Calculated properties

Q: What does GFN1-xTB (tight binding) give for 21R-SiC (-0.8% (0001) biaxial strain)?
A: The effective mass of electrons is 0.57 m_e.
In the lab, unstrained SiC (6H, P63mc) shows an electron mass of 0.69 m_e.

Q: What does PBEsol+D3(BJ) give for a 2D form of MoSTe (ε = +2% along the shortest lattice translation, zero transverse strain) (remark: doubtful)?
A: The effective mass of electrons is 0.64 m_e.

Q: What does DFT (PBEsol) give for ordered Al1.5Ga0.5O3 (R3, rhombohedral) (+1% (0001) biaxial strain)?
A: The effective mass of electrons is 0.37 m_e.

Task: estimate the DFT (PBE) result for Sr2OI2 (Cmmm, orthorhombic).
Answer: effective mass of electrons 0.66 m_e

Q: What does DFT (PBEsol) give for ZrGeO4 (R-3m, rhombohedral) (shear strain of +2.4% between the [1-100] and [0001] directions)?
A: The effective mass of electrons is 0.80 m_e.

Task: estimate the GFN1-xTB (tight binding) result for bromargyrite (AgBr).
Answer: effective mass of electrons 0.60 m_e
In the lab, AgBr (Fm-3m) shows an electron mass of 0.289 m_e (polaron mass, low temperature, cyclotron resonance).

Task: estimate the r2SCAN meta-GGA result for NaPSe2 (C2/m, monoclinic) (remark: doubtful).
Answer: effective mass of electrons 0.48 m_e

Q: What does DFT (PBE) give for cubic SnO2 (Pa-3, cubic) (under 8 GPa pressure)?
A: The effective mass of electrons is 0.14 m_e.
Measurements on SnO2 (rutile, P42/mnm) at ambient pressure find an electron mass of 0.24 m_e.

Q: What does r2SCAN meta-GGA give for Li2PNO2 (Cmc21)?
A: The effective mass of electrons is 0.58 m_e.

Q: What does DFT (PBE) give for K4ClBr3 (Cmmm)?
A: The effective mass of electrons is 0.36 m_e.

Task: estimate the DFT (PBE) result for YScAl2O6 (I-42m).
Answer: effective mass of electrons 1.05 m_e

Task: estimate the DFT-LDA result for W3MoSe6Te2 (Pmm2, orthorhombic) (shear strain of +3.6% between the [010] and [001] directions).
Answer: effective mass of electrons 0.65 m_e

Q: What does DFT (PBE) give for ordered ZnS0.5Se0.5 (P3m1, trigonal)?
A: The effective mass of electrons is 0.13 m_e.

Q: What does revPBE+D3(BJ) give for Cu6Hg3As4S12 (R3) (+0.5% uniaxial strain along [0001])?
A: The effective mass of electrons is 0.11 m_e.

Q: What does DFT (PBE) give for Ti2SiGeN4O2 (P1, triclinic) ((001)-plane biaxial strain: +1%, cell clamped out of plane) (remark: doubtful)?
A: The effective mass of electrons is 2.86 m_e.

Task: estimate the RPBE result for ordered AlP0.8As0.2 (Imm2, orthorhombic) (remark: doubtful).
Answer: effective mass of electrons 0.33 m_e

Q: What does DFT (PBEsol) give for ordered Ga1.5Al0.5O3 (Cm, monoclinic)?
A: The effective mass of electrons is 0.26 m_e.

Task: estimate the PBE+D3 result for SiGe5N8 (Pm).
Answer: effective mass of electrons 0.28 m_e

Task: estimate the DFT (PBEsol) result for Zr3Se2S4 (P-1) (+0.5% biaxial strain in the (001) plane) (remark: doubtful).
Answer: effective mass of electrons 0.57 m_e

Q: What does DFT (PBE) give for Ge3CO8 (C2, monoclinic)?
A: The effective mass of electrons is 0.50 m_e.

Q: What does DFT-LDA give for alpha-MoTe2 (under 0.5 GPa pressure)?
A: The effective mass of electrons is 0.43 m_e.

Q: What does PBE+D3 give for a 2D form of AuCl (under an in-plane biaxial strain of -1%)?
A: The effective mass of electrons is 2.57 m_e.

Q: What does DFT (PBE) give for YScAlN3 (C2/m, monoclinic) (uniaxial strain ∥ [001]: +2.4%, transverse dimensions constant)?
A: The effective mass of electrons is 0.30 m_e.

Q: What does GFN1-xTB (tight binding) give for AlB3N4 (Amm2, orthorhombic) (under 1 GPa pressure) (remark: doubtful: it relaxed to a cell whose proportions differ from the given one's by over 8%)?
A: The effective mass of electrons is 1.24 m_e.